Simulation summary

Crystal & Case & Theory & Remark & Result \\
\hline
B at the Cu(111)/β-Si3N4(0001) coincidence interface & one solute atom per 0.50 nm², matched at 9:1 surface cells, rotated by 0°, Si3N4 strained by -0.3% and -0.3% & r2SCAN & not checked against measurements; an idealized interface, with no sites tried inside the Si3N4; the fracture surfaces are metastable; may not be fully relaxed; the conductor would break within itself first & free-surface segregation energy from an interstitial site in bulk Cu (negative if bound), solute on the Cu fracture surface -0.99 eV \\
oxygen at the Σ5 (210)[001] symmetric tilt grain boundary in fcc copper & one solute atom per 0.86 nm² & r2SCAN & not checked against measurements & E_seg^FS (interstitial site in bulk Cu → most stable site on either fracture surface, negative = bound) -2.12 eV \\
O at the coincidence-lattice interface between Cu(111) and Si-terminated 3C-SiC(111) & one solute atom per 0.72 nm², matched at 13:9 surface cells, rotated by 13.9°, SiC strained by -1.4% and -1.4% & r2SCAN & not checked against measurements; an idealized interface, with no sites tried inside the SiC; the conductor would break within itself first & free-surface segregation energy from an interstitial site in bulk Cu (negative if bound), solute on the Cu fracture surface -1.86 eV \\
H at the Cu(111)/Ta2N(0001) coincidence interface (trigonal Ta2N, Ta-terminated) & one solute atom per 0.72 nm², matched at 13:9 surface cells, rotated by 13.9°, Ta2N strained by -1.2% and -1.2% & r2SCAN & not checked against measurements; an idealized interface, with no sites tried inside the Ta2N; the conductor would break within itself first & interstitial-solute segregation energy to the Ta2N fracture surface from bulk copper (negative for favorable segregation) -1.64 eV \\